Computed values

Calculations on a β-In₀.₂₅Ga₁.₇₅O₃/β-Al₀.₇₅In₀.₂₅GaO₃ heterostructure, pseudomorphic on β-Ga₂O₃(001) with a dielectric-dependent hybrid with spin–orbit coupling yield an electron barrier from the first layer into the second of 0.598 eV, a theoretical first layer's gap of 4.86 eV and a theoretical second layer's gap of 5.50 eV.

Calculations on a β-Al₀.₂₅Ga₁.₇₅O₃/β-Ga₂O₃ heterostructure, pseudomorphic on β-Al₀.₇₅In₀.₅Ga₀.₇₅O₃(010) with a dielectric-dependent hybrid with spin–orbit coupling yield an electron barrier from the first layer into the second of -0.223 eV, a theoretical first layer's gap of 5.06 eV and a theoretical second layer's gap of 4.87 eV.

With HSE06 with spin–orbit coupling, we obtain for an In₀.₈₇₅Al₀.₁₂₅As/In₀.₄₃₇₅Al₀.₁₈₇₅Ga₀.₃₇₅As heterostructure, pseudomorphic on In₀.₇₅Al₀.₂₅As(001) an electron barrier from the first layer into the second of 0.153 eV, a hole barrier from the first layer into the second of -0.0154 eV, a theoretical first layer's gap of 0.581 eV and a theoretical second layer's gap of 0.719 eV.

Calculations on an aluminum nitride/In₀.₀₆₂₅Al₀.₉₃₇₅N heterostructure, pseudomorphic on GaN(0001) with HSE06 with spin–orbit coupling yield an electron barrier from the first layer into the second of -0.404 eV, a theoretical first layer's gap of 5.08 eV and a theoretical second layer's gap of 4.72 eV.

With HSE06 with spin–orbit coupling, we obtain for a Hg₀.₆₈₇₅Mg₀.₃₁₂₅Te/Cd₀.₂₅Mg₀.₇₅Te heterostructure, pseudomorphic on CdTe(110) an electron barrier from the first layer into the second of 1.25 eV, a hole barrier from the first layer into the second of 0.627 eV, a theoretical first layer's gap of 0.521 eV and a theoretical second layer's gap of 2.40 eV.

Calculations on Cd0.75Mg0.25S0.4375Se0.5625/Cd0.1875Mg0.8125Se on ZnTe(110) with HSE06 with spin–orbit coupling yield an electron barrier from the first layer into the second of 0.627 eV, a hole barrier from the first layer into the second of 0.260 eV, a theoretical first layer's gap of 1.92 eV and a theoretical second layer's gap of 2.81 eV.

With HSE06 with spin–orbit coupling, we obtain for AlAs/Al0.6875Ga0.3125As on AlAs(110) an electron barrier from the first layer into the second of 0.166 eV, a hole barrier from the first layer into the second of -0.190 eV, a theoretical first layer's gap of 1.99 eV and a theoretical second layer's gap of 1.97 eV.

With HSE06 with spin–orbit coupling, we obtain for an Al₀.₄₃₇₅Ga₀.₅₆₂₅N/Al₀.₀₆₂₅Ga₀.₉₃₇₅N heterostructure, pseudomorphic on GaN(0001) an electron barrier from the first layer into the second of -0.422 eV, a theoretical first layer's gap of 4.00 eV and a theoretical second layer's gap of 3.35 eV.